Computed values

Crystal	System	Method	Remark	Core-level C 1s binding-energy shift (relative to C bonded to 3 H and C in gaseous La(iPrCp)3, 1.52 Å from its heavy neighbour) [eV]
α-cristobalite SiO2(101) surface with 4.9 single silanol groups per nm²	C atom (bonded to 3 H and C; one of 6 alike) of intact adsorbed La(iPrCp)3, coverage 0.61 per nm²	HSE06 ΔSCF on r2SCAN+rVV10 geometries	not checked against measurements	-0.44